Sr3Ge2N2 (P2_1/m), DFT-r2SCAN optimised structure, b0 < a0 < c0 by HSE06 → mean Fermi velocity 6.39 ×10⁵ m/s
Ni4CaB (P6/mmm), after r2SCAN structural relaxation by PBEsol → mean Fermi velocity 3.36 ×10⁵ m/s
B19 RhMo, DFT-r2SCAN optimised structure, b0 < a0 < c0 by PBEsol (remark: the lattice has imaginary phonons at 295 K in one or more functionals) → mean Fermi velocity 6.13 ×10⁵ m/s
cuprostibite (Cu2Sb), after r2SCAN structural relaxation by HSE06 → mean Fermi velocity 11.9 ×10⁵ m/s
Pt3Zr5 (P6_3/mcm), after r2SCAN structural relaxation by LAK → mean Fermi velocity 2.69 ×10⁵ m/s
La4Sb3 (I-43d), after r2SCAN structural relaxation by HSE06 (remark: without dispersion, so weakly bound layers or chains may lie too far apart) → mean Fermi velocity 2.66 ×10⁵ m/s
Hf2Zn (I4/mmm), r2SCAN structure by HSE06 → mean Fermi velocity 5.66 ×10⁵ m/s
LaRu3B2 (P6/mmm), r2SCAN structure by LAK → mean Fermi velocity 4.42 ×10⁵ m/s
Re4YSi2 (P4_2/mnm), after r2SCAN structural relaxation by r2SCAN → mean Fermi velocity 4.52 ×10⁵ m/s
Al3La2Ge4 (Cmce), at the r2SCAN equilibrium geometry, lattice constants ordered a < c < b by r2SCAN → mean Fermi velocity 6.17 ×10⁵ m/s
NiTaTe2 (Pmna), r2SCAN-optimized geometry, lattice parameters a > b > c by PBEsol (remark: without dispersion, so weakly bound layers or chains may lie too far apart) → mean Fermi velocity 2.89 ×10⁵ m/s
Zr5CuBi3 (P63/mcm), r2SCAN structure by r2SCAN + SOC → mean Fermi velocity 3.81 ×10⁵ m/s
Pd3NaH2 (Cmmm), at the r2SCAN equilibrium geometry, lattice constants ordered c < a < b by r2SCAN → mean Fermi velocity 6.44 ×10⁵ m/s
C14 Mg2Sr, after r2SCAN structural relaxation by LAK → mean Fermi velocity 5.41 ×10⁵ m/s
Cd3Y (Fm-3m), after r2SCAN structural relaxation by r2SCAN + SOC → mean Fermi velocity 9.17 ×10⁵ m/s
HgMg3 (R32), after r2SCAN structural relaxation by HSE06 → mean Fermi velocity 8.04 ×10⁵ m/s